DFT results

| Compound | System | Method | Remark | Fermi contact hyperfine parameter a of ⁷⁷Se [MHz] | Uniaxial hyperfine parameter (A∥ − A_iso)/2 of selenium-77 [MHz] |
|---|---|---|---|---|---|
| silicon | complex formed by selenium on a lattice site and an oxygen interstitial, charge +1, spin 1/2, about Cs symmetry, nucleus: Se with 4 Si at 2.43 to 2.59 Å, part of the defect, 2.59 Å from the atom with the most spin | PBEsol on HSE06 geometries | probably depends on the cell's size; the isotropic part lacks core polarization; in a test radical the isotropic part was over 25% off the all-electron value | 1156 | -3.88 |
| indium phosphide | complex formed by a selenium atom occupying a phosphorus lattice site and a phosphorus-site vacancy, charge +1, spin 1/2, about C1 symmetry, nucleus: Se with 4 In at 2.67 to 3.10 Å, part of the defect, 6.17 Å from the atom with the most spin | PBEsol on HSE06 geometries | this charge is never the stable one; the isotropic part lacks core polarization; in a test radical the isotropic part was over 25% off the all-electron value | 152 | 4.75 |